First-principles data

CoGa2O4 (Fd-3m) by GGA-PBEsol → maximum spin magnetic moment on a single atom 2.445 μB
Bi2Cr2Cs2O7 (C2/m, monoclinic) by PBE+U → maximum spin magnetic moment on a single atom 2.800 μB
Be3CoF9Na (Cc, monoclinic) by PBE+U → maximum spin magnetic moment on a single atom 2.810 μB
Mn3AsO7 (R3m) by r²SCAN → maximum spin magnetic moment on a single atom 3.830 μB
Li6Fe5CoO12 (C2/m) by PBE+U → maximum spin magnetic moment on a single atom 4.280 μB
Ho2O2S (P-3m1, trigonal) by GGA-PBE → maximum spin magnetic moment on a single atom 3.835 μB; vs observed: ordered moment 7.9 μB (for Ho, 1.5 K)
MnFeGa2F10 (C2/m), +3% biaxial strain in the (001) plane by GGA-PBE → maximum spin magnetic moment on a single atom 4.061 μB, mean in-plane stress σ_∥ (positive = tensile) 3.387 GPa
TiVO3 (R-3) by rSCAN (remark: not the ground state) → maximum spin magnetic moment on a single atom 2.084 μB